orthorhombic SrCaCdAsSb (space group Cmc21, No. 36) / r2SCAN / electron band mass 0.15 m0
monoclinic LaGaAl (space group C2/m, No. 12) / r2SCAN / cell parameter a 10.93 angstrom / lattice parameter b 4.378 angstrom / lattice parameter c 7.332 angstrom / mass density 5.582 g/cc / mean nearest-neighbor separation 2.775 angstrom / cell angle beta (conventional cell) 126.9 degrees
Ge2Y2S5 (space group P-3m1) / LDA (VWN) / electron band mass 0.30 m0
orthorhombic Au2AgCu (space group Immm, No. 71) / PBEsol / lowest zone-centre optic mode frequency (negative when imaginary) 82.78 1/cm / electron-phonon interaction constant lambda 0.171 / mean free path l_e of conduction electrons at 300 K 35.30 nm
orthorhombic LiSb3O4F2 (space group Amm2, No. 38) / LDA (remark: doubtful: it includes the strain energy of another functional's geometry) / ΔH_f -1.9 eV/atom
cubic NbNiSn (space group F-43m, No. 216) / HSE12s / C44 73.25 GPa / Poisson's ratio (Hill) 0.302 / polycrystalline longitudinal sound velocity 5.520 km s⁻¹ / aggregate shear-wave velocity V_S 2.941 km s⁻¹ / elastic Debye temperature θ_D 377.2 K
TaNbW2 (space group Imm2) / optB86b-vdW / density of electronic states g(E) within roughly 0.2 eV on either side of the Fermi level 0.652 states/eV per atom / average electron speed at the Fermi level 6.044 10⁵ m/s
tetragonal HfPdAgSi2 (space group I-4m2, No. 119), in the HfPdCuSi2 lattice / LAK / density of electronic states g(E) within roughly 0.2 eV on either side of the Fermi level 0.265 states/eV per atom
monoclinic K2CoF2Br2 (space group C2/m, No. 12), biaxial ε_∥ = -1%, (001) plane / r2SCAN (remark: doubtful: the cells may be in different spin or electronic states, so their differences needn't come from the stated change; without LO-TO splitting) / ω_max(Γ) 482 1/cm
Cs3Rb3H3BrCl2 (space group Cm) / PBEsol / static dielectric constant κ 7
cubic ordered NaBr0.75I0.25 (space group Pm-3m, No. 221) / PET-OMAD-S (machine-learned potential) / bulk elastic modulus 20 GPa
orthorhombic Li3Rh6SiGe2 (space group Immm, No. 71) / HSE06 / volume per atom 12 Å³/atom